First-principles data

Task: estimate the r2SCAN + T-matrix and Boltzmann transport result for a chromium dopant on a beryllium site in alpha-BeO (charge -1, 5 unpaired electrons, no free-carrier scattering, averaged over directions) (remark: this method missed its lab check on dopants that give free carriers; the defect's scattering is probably a little low; leaves out scattering by the defect's spin or reorientation).
Answer: concentration of defects at which the phonon thermal conductivity at 300 K falls by 10% 5.1e+18 per cm³ and concentration of defects at which the phonon thermal conductivity at 300 K falls by 50% 6.6e+19 per cm³

Task: estimate the HSE06 (partly with r2SCAN force constants) + T-matrix and Boltzmann transport result for a rhodium dopant on an indium site in bixbyite In2O3 (S6-symmetric In site, neutral) (remark: the same calculation in r2SCAN missed its lab check).
Answer: concentration of defects at which the phonon thermal conductivity at 300 K falls by 10% 4e+20 per cm³

Q: What does PBEsol (partly with r2SCAN force constants) + T-matrix and Boltzmann transport give for Ga on B's site in BN (F-43m) (neutral) (remark: the same calculation in r2SCAN missed its lab check)?
A: The concentration of defects at which the phonon thermal conductivity at 300 K falls by 10% is 2.9e+18 per cm³ and the concentration of defects at which the phonon thermal conductivity at 300 K falls by 50% is 6.2e+19 per cm³.

Q: What does HSE06 (partly with r2SCAN force constants) + T-matrix and Boltzmann transport give for a lanthanum dopant on a gallium site in ZnInGaO4 (R3m, rhombohedral) (ordered model, neutral, averaged over directions) (remark: the same calculation in r2SCAN missed its lab check; the real, disordered material conducts heat much less well)?
A: The concentration of defects at which the phonon thermal conductivity at 300 K falls by 10% is 2.1e+19 per cm³ and the concentration of defects at which the phonon thermal conductivity at 300 K falls by 50% is 6.5e+20 per cm³.

Q: What does r2SCAN + T-matrix and Boltzmann transport give for a titanium dopant on a silicon site in 4H-SiC (P63mc, hexagonal) (4H polytype, quasi-cubic (k) Si site, neutral, averaged over directions) (remark: this method missed its lab check)?
A: The concentration of defects at which the phonon thermal conductivity at 300 K falls by 10% is 7.1e+18 per cm³ and the concentration of defects at which the phonon thermal conductivity at 300 K falls by 50% is 1.5e+20 per cm³.

Q: What does HSE06 (partly with r2SCAN force constants) + T-matrix and Boltzmann transport give for an arsenic dopant on a silicon site in β-Si3N4 (P63/m, hexagonal) (charge +1, no free-carrier scattering, averaged over directions) (remark: the same calculation in r2SCAN missed its lab check on dopants that give free carriers; the defect's scattering is probably a little low; this method makes the pure crystal's conductivity far too high; a defect's relative effect may be much too large)?
A: The concentration of defects at which the phonon thermal conductivity at 300 K falls by 10% is 9.8e+18 per cm³ and the concentration of defects at which the phonon thermal conductivity at 300 K falls by 50% is 1.4e+20 per cm³.

Q: What does r2SCAN + T-matrix and Boltzmann transport give for silicon in an interstitial position in wurtzite AlN (charge +4, no free-carrier scattering, averaged over directions) (remark: this method missed its lab check on dopants that give free carriers; the defect's scattering is probably a little low; rough, as an atom is too loosely held to be harmonic)?
A: The concentration of defects at which the phonon thermal conductivity at 300 K falls by 10% is 2.7e+18 per cm³ and the concentration of defects at which the phonon thermal conductivity at 300 K falls by 50% is 3.6e+19 per cm³.

Task: estimate the PBEsol (partly with r2SCAN force constants) + T-matrix and Boltzmann transport result for substitutional germanium in c-Si (neutral) (remark: the same calculation in r2SCAN missed its lab check).
Answer: concentration of defects at which the phonon thermal conductivity at 300 K falls by 10% 1.1e+19 per cm³ and concentration of defects at which the phonon thermal conductivity at 300 K falls by 50% 2.6e+20 per cm³

Q: What does PBEsol (partly with r2SCAN force constants) + T-matrix and Boltzmann transport give for copper in an interstitial position in cubic GaP (charge +1, no free-carrier scattering) (remark: the same calculation in r2SCAN missed its lab check on dopants that give free carriers; the defect's scattering is probably a little low; may not be converged in the phonon mesh)?
A: The concentration of defects at which the phonon thermal conductivity at 300 K falls by 10% is 1.1e+18 per cm³ and the concentration of defects at which the phonon thermal conductivity at 300 K falls by 50% is 3.2e+19 per cm³.

Task: estimate the r2SCAN + T-matrix and Boltzmann transport result for nitrogen in an interstitial position in C (Fd-3m, cubic) (charge +1, no free-carrier scattering) (remark: this method missed its lab check on dopants that give free carriers).
Answer: concentration of defects at which the phonon thermal conductivity at 300 K falls by 10% 1e+18 per cm³ and concentration of defects at which the phonon thermal conductivity at 300 K falls by 50% 1.5e+19 per cm³

Q: What does r2SCAN + T-matrix and Boltzmann transport give for Zn on Ge's site in zinc-blende GeSi (F-43m) (ordered model, charge -2, no free-carrier scattering) (remark: this method missed its lab check on dopants that give free carriers; the real, disordered material conducts heat much less well)?
A: The concentration of defects at which the phonon thermal conductivity at 300 K falls by 10% is 2.1e+19 per cm³ and the concentration of defects at which the phonon thermal conductivity at 300 K falls by 50% is 3.1e+20 per cm³.

Task: estimate the r2SCAN + T-matrix and Boltzmann transport result for a beryllium dopant on a magnesium site in periclase (MgO) (neutral, Be relaxed off the site) (remark: this method missed its lab check).
Answer: concentration of defects at which the phonon thermal conductivity at 300 K falls by 10% 4.3e+19 per cm³ and concentration of defects at which the phonon thermal conductivity at 300 K falls by 50% 7.8e+20 per cm³

Task: estimate the r2SCAN + T-matrix and Boltzmann transport result for magnesium in an interstitial position in cubic GaAs (charge +2, no free-carrier scattering) (remark: this method missed its lab check on dopants that give free carriers; the defect's scattering is probably a little low).
Answer: concentration of defects at which the phonon thermal conductivity at 300 K falls by 10% 2.1e+19 per cm³ and concentration of defects at which the phonon thermal conductivity at 300 K falls by 50% 3.7e+20 per cm³

Q: What does PBEsol (partly with r2SCAN force constants) + T-matrix and Boltzmann transport give for lithium in an interstitial position in monoclinic HfO2 (charge +1, no free-carrier scattering, averaged over directions) (remark: the same calculation in r2SCAN missed its lab check on dopants that give free carriers; the defect's scattering is probably a little low; the host's anharmonic force constants fit less well than usual)?
A: The concentration of defects at which the phonon thermal conductivity at 300 K falls by 10% is 1.2e+20 per cm³.

Task: estimate the PBEsol (partly with r2SCAN force constants) + T-matrix and Boltzmann transport result for oxygen in an interstitial position in wurtzite GaN (charge +1, 1 unpaired electron, no free-carrier scattering, averaged over directions) (remark: the same calculation in r2SCAN missed its lab check on dopants that give free carriers; the defect's scattering is probably a little low; leaves out scattering by the defect's spin or reorientation; from a small supercell, whose images affect the defect strongly).
Answer: concentration of defects at which the phonon thermal conductivity at 300 K falls by 10% 8.7e+18 per cm³ and concentration of defects at which the phonon thermal conductivity at 300 K falls by 50% 1.2e+20 per cm³

Q: What does r2SCAN + T-matrix and Boltzmann transport give for As on Ga's site in α-Ga2O3 (R-3c) (neutral, averaged over directions) (remark: this method missed its lab check; may not be converged in the phonon mesh)?
A: The concentration of defects at which the phonon thermal conductivity at 300 K falls by 10% is 6.2e+19 per cm³.

Task: estimate the r2SCAN + T-matrix and Boltzmann transport result for a titanium dopant on a tin site in tetragonal rutile SnO2 (neutral, averaged over directions) (remark: this method missed its lab check).
Answer: concentration of defects at which the phonon thermal conductivity at 300 K falls by 10% 9.9e+19 per cm³

Q: What does r2SCAN + T-matrix and Boltzmann transport give for an oxygen dopant on a phosphorus site in zinc blende InP (F-43m, cubic) (neutral, 1 unpaired electron) (remark: this method missed its lab check; leaves out scattering by the defect's spin or reorientation)?
A: The concentration of defects at which the phonon thermal conductivity at 300 K falls by 10% is 1.6e+19 per cm³ and the concentration of defects at which the phonon thermal conductivity at 300 K falls by 50% is 2.4e+20 per cm³.

Task: estimate the PBEsol (partly with r2SCAN force constants) + T-matrix and Boltzmann transport result for a zinc dopant on an aluminum site in zinc blende AlAs (F-43m, cubic) (charge -1, no free-carrier scattering) (remark: the same calculation in r2SCAN missed its lab check on dopants that give free carriers; the defect's scattering is probably a little low).
Answer: concentration of defects at which the phonon thermal conductivity at 300 K falls by 10% 1.1e+19 per cm³ and concentration of defects at which the phonon thermal conductivity at 300 K falls by 50% 1.8e+20 per cm³

Q: What does HSE06 (partly with r2SCAN force constants) + T-matrix and Boltzmann transport give for a phosphorus dopant on a boron site in cubic BAs (F-43m, cubic) (charge +1, 1 unpaired electron, no free-carrier scattering) (remark: the same calculation in r2SCAN missed its lab check on dopants that give free carriers; leaves out scattering by the defect's spin or reorientation; rough, as its electronic state depends on the k-points)?
A: The concentration of defects at which the phonon thermal conductivity at 300 K falls by 10% is 4.4e+17 per cm³ and the concentration of defects at which the phonon thermal conductivity at 300 K falls by 50% is 4.6e+18 per cm³.

Task: estimate the HSE06 (partly with r2SCAN force constants) + T-matrix and Boltzmann transport result for a carbon dopant on a boron site in cubic BP (neutral, 1 unpaired electron) (remark: the same calculation in r2SCAN missed its lab check; leaves out scattering by the defect's spin or reorientation; from a small supercell, whose images affect the defect strongly).
Answer: concentration of defects at which the phonon thermal conductivity at 300 K falls by 10% 6.1e+19 per cm³ and concentration of defects at which the phonon thermal conductivity at 300 K falls by 50% 8.1e+20 per cm³